Computed values

| compound | symmetry | case | theory | remark | surface energy [J m⁻²] |
|---|---|---|---|---|---|
| LaTiO3 | C2/m | (001) surface, 17.5 Å film | DFT-PBEsol | - | 1.5 |
| rhombohedral BaPd2Au(11-20) | R-3m | slab thickness = 11.6 Å | SCAN+rVV10 | doubtful: it includes the strain energy of another functional's geometry | 1.1 |
| TiMo2 | P-3m1 | (10-10) surface, 7.6 Å film | DFT-HSE06 | doubtful: it includes the strain energy of another functional's geometry | 3.0 |
| Ga2SbS4 | I4/m | (100) surface, 14.4 Å film | MACE-MPA-0 (machine-learned potential) | - | 0.1 |
| α-HGaO2 | Pnma | (010) surface, 5.9 Å film | r2SCAN+D3(BJ) | doubtful: it includes the strain energy of another functional's geometry | 1.4 |
| monoclinic SrV2O6(001) | C2/c | slab thickness = 8.4 Å | DFT-HSE06 | doubtful: it includes the strain energy of another functional's geometry | 0.4 |
| monoclinic Ba3Au4Cu2(010) | C2/m | slab thickness = 6.9 Å | DFT-HSE06 | doubtful: it includes the strain energy of another functional's geometry | 0.6 |
| tetragonal CaLaCo4As4(101) | P4/mmm | slab thickness = 7.4 Å | PET-OMat-S (machine-learned potential) | - | 0.9 |
| trigonal Pd2AgSn2(10-10) | P-3m1 | slab thickness = 11.8 Å | MS-B86bl | doubtful: it includes the strain energy of another functional's geometry | 1.2 |
| tetragonal Na3GaI4(100) | I4/mmm | slab thickness = 6.4 Å | WC | doubtful: it includes the strain energy of another functional's geometry | 0.1 |
| rhombohedral MgLa3Zn4(10-10) | R-3m | slab thickness = 7.3 Å | PET-OMat-S (machine-learned potential) | - | 0.8 |
| tetragonal IrCoNi2Al4(100) | I4mm | slab thickness = 10.0 Å | DFT-r2SCAN | - | 2.0 |
| hexagonal Cu5Al(10-10) | P-62m | slab thickness = 3.8 Å | vdW-DF3-opt2 | doubtful: it includes the strain energy of another functional's geometry | 1.9 |
| rhombohedral Ca4Ga2Al(10-11) | R-3m | slab thickness = 13.1 Å | DFT (LDA) | doubtful: it includes the strain energy of another functional's geometry | 0.9 |
| rhombohedral MgSc2Pd4Sn(11-20) | R-3m | slab thickness = 9.1 Å | DFT-HSE06 | doubtful: it includes the strain energy of another functional's geometry | 1.2 |
| RuRh2Pd | R-3m | (11-20) surface, 9.4 Å film | vdW-DF3-opt2 | doubtful: it includes the strain energy of another functional's geometry | 2.7 |
| Y2ZnAl | Fm-3m | (110) surface, 7.5 Å film | DFT-r2SCAN | - | 1.2 |
| orthorhombic LaY2RhPd2Sn3(010) | Amm2 | slab thickness = 12.9 Å | DFT-HSE06 | doubtful: it includes the strain energy of another functional's geometry | 1.3 |
| orthorhombic Y2AgSe(110) | Cmcm | slab thickness = 11.7 Å | r2SCAN+SOC | doubtful: it includes the strain energy of another functional's geometry | 1.2 |
| scheelite-type BaMoO4 | I41/a | (001) surface, 6.3 Å film | DFT-PBEsol | - | 0.4 |
| tetragonal V3Ag2(110) | I4/mmm | slab thickness = 4.2 Å | r2SCAN+SOC | doubtful: it includes the strain energy of another functional's geometry | 1.7 |
| monoclinic Pt2Ni5Ga2(110) | C2/m | slab thickness = 10.1 Å | DFT-r2SCAN | - | 2.2 |
| cubic NbW2Mo(110) | Fm-3m | slab thickness = 9.0 Å | SOGGA | doubtful: it includes the strain energy of another functional's geometry | 3.4 |
| monoclinic Pb2HgS3(100) | C2/m | slab thickness = 6.0 Å | PET-OMAD-S (machine-learned potential) | - | 0.5 |